{"formula": "ordered Sc0.5Al0.5N", "sg": "R-3m, rhombohedral", "case": "(11-20) face, film 6.1 angstroms in thickness", "xc": "SCAN", "remark": "doubtful: it includes the strain energy of another functional's geometry", "surface energy [J/m²]": 2.6}